crystal & space group & system & method & remark & result \\
\hline
HfZrO4 & P21 & Ta on Zr's site, an ordered alloy & HSE06 & this method missed its lab check & most positive stable charge state 1 e; lower limit of the stable charge states -1 e \\
an adatom of F on free-standing monolayer antimonene (buckled honeycomb) & - & - & HSE06 & - & maximum stable charge state 1 e; lower limit of the stable charge-state range -1 e \\
rutile SnO2 & P42/mnm & interstitial Ar & HSE06 & the carriers may be the host's own; a lower state may be missing; this method missed its lab check & most positive stable charge state 2 e; lower limit of the stable charge states 0.00 e \\
4H-SiC & P63mc & interstitial Mg & DD-RSH-CAM & a further charge may be stable; a lower state may be missing; this method missed its lab check & most positive stable charge state 2 e; lower limit of the stable charge states 0.00 e \\
rutile germanium(IV) oxide & P42/mnm & Ta(Ge) center & HSE06 & a further charge may be stable; this method missed its lab check & most positive stable charge state 1 e; lower limit of the stable charge states 0.00 e \\
GaAl7N8 & Cm & interstitial Ta, an ordered alloy & DD-RSH-CAM & a lower state may be missing; a further charge may be stable; this method missed its lab check & most positive stable charge state 5 e; lower limit of the stable charge states -1 e \\
wurtzite indium mononitride & - & Mg(In) center & r2SCAN with HSE06 band edges & this method missed its lab check & most positive stable charge state 0.00 e; lower limit of the stable charge states -1 e \\
2H-molybdenum(IV) telluride & - & P(Mo) center & HSE06 & this method missed its lab check & most positive stable charge state 1 e \\
GeSi3 & P-4m2 & Pd(Ge) center, an ordered alloy & DD-RSH-CAM & this method missed its lab check & most positive stable charge state 1 e \\
elemental silicon-I & - & Co(Si) center & HSE06 & this method missed its lab check & most positive stable charge state 1 e; lower limit of the stable charge states -1 e \\
zinc telluride (ZnTe) & F-43m & Ge(Zn) center & r2SCAN+rVV10 with HSE06 band edges & a further charge may be stable & most positive stable charge state 2 e \\
molybdenite (moly disulfide) & P63/mmc & Li(i) center & r2SCAN+rVV10 with HSE06 band edges & a lower state may be missing & most positive stable charge state 1 e; lower limit of the stable charge states 0.00 e \\
MgO & Fm-3m & S on O's site & r2SCAN with HSE06 band edges & a further charge may be stable & most positive stable charge state 1 e; lower limit of the stable charge states 0.00 e \\
zinc-blende GeSi & - & Se(Ge) center & r2SCAN with HSE06 band edges & a further charge may be stable & most positive stable charge state 2 e; lower limit of the stable charge states 0.00 e \\
diarsenic triselenide (As2Se3) & C2/m & O(Se) center, on the 4i site with 3 As neighbours at a mean 2.64 Å & HSE06 & a lower state may be missing; this method missed its lab check & most positive stable charge state 0.00 e; lower limit of the stable charge states -2 e \\
cubic Y2O3 & Ia-3 & P on Y's site, on the 24d site with 6 O neighbours at a mean 2.28 Å & DD-RSH-CAM & a further charge may be stable & most positive stable charge state 2 e; lower limit of the stable charge states 0.00 e \\
alpha-quartz silicon(IV) oxide & P3221 & Ag(i) center & DD-RSH-CAM & a lower state may be missing; the carriers may be the host's own; a charge may not be stable; this method missed its lab check & most positive stable charge state 2 e \\
zircon-type ZrSiO4 & - & As(Zr) center & DD-RSH-CAM & a further charge may be stable; this method missed its lab check & most positive stable charge state 1 e; lower limit of the stable charge states -1 e \\
α-calcium difluoride & - & Mg(Ca) center & r2SCAN with HSE06 band edges & the carriers may be the host's own; a charge may not be stable; a further charge may be stable & most positive stable charge state 0.00 e \\
2H-tungsten(IV) sulfide & - & Ni(i) center & DD-RSH-CAM & a lower state may be missing; a further charge may be stable; this method missed its lab check & most positive stable charge state 1 e; lower limit of the stable charge states 0.00 e \\
α-trisilicon tetranitride & - & Be(Si) center, on the 6c site with 4 N neighbours at a mean 1.73 Å & HSE06 & a further charge may be stable & most positive stable charge state 0.00 e; lower limit of the stable charge states -2 e \\
Ge4Se3S & P-1 & Cl(S) center, an ordered alloy & HSE06 & a further charge may be stable; this method missed its lab check & most positive stable charge state 1 e; lower limit of the stable charge states 0.00 e \\
zinc-blende AlAs & F-43m & Hf on Al's site & HSE06 & a further charge may be stable; this method missed its lab check & most positive stable charge state 1 e; lower limit of the stable charge states 0.00 e \\
zinc-blende gallium monoarsenide & F-43m & P(Ga) center & DD-RSH-CAM & - & most positive stable charge state 2 e; lower limit of the stable charge states 0.00 e \\